## orthorhombic C1 Mo1 W1 [Pca2₁], +0.8% uniaxial deformation along [001]
r2SCAN results
volume: 12.5 Å³ per atom

## FePdNi [Amm2]
LDA results
density of states within about 0.2 eV of the Fermi level: 0.834 states/eV per atom
spin polarisation near the Fermi level: -68.98 %
largest spin moment on one atom: 2.832 μB

## orthorhombic C₄H₅NO₃ [P2₁2₁2₁], P = 2 GPa
r2SCAN+rVV10 results
remark: doubtful
hole mass (harmonic mean over directions): 5.609 m_e

## rhombohedral Ba4 O12 Ru2 Ta1 Zr1 [R3̄m], under biaxial strain of +1% in the (0001) plane
HSE06 results
theoretical band gap: 0.00 eV